First-principles data

L12 Ir$_{3}$Ta [Pm$\bar{3}$m, no. 221] | r²SCAN | ħω_ph at 50% of cumulative ρ(77 K) 18 meV
Ge$_{6}$Rh$_{7}$Sc$_{4}$ [Im$\bar{3}$m, no. 229] | r²SCAN | ħω_ph at 50% of cumulative ρ(77 K) 17 meV